Simulation summary

LaScGa₂ (No. 225), neutral H at an interstitial site (Hᵢ), 32-atom supercell / r2SCAN / N(E) within ~0.4 eV of EF 0.487 states/eV per atom
Mn₁₃Fe₃ (No. 38), Zn-on-Fe substitution (ZnFe) (next to 2 Fe and 10 Mn), 1/6 substitution / BEEF-vdW / N(E) within ~0.4 eV of EF 1.294 states/eV per atom / spin polarization around the Fermi energy -24.53 % / net spin magnetic moment per cell 104.8 Bohr magnetons / largest on-site spin moment 3.460 Bohr magnetons